Pd₆In₃Mg₂Ga (space group Cmmm) by HSE12s => electronic DOS in a window of about ±0.4 eV centered on the Fermi energy 0.306 states/eV per atom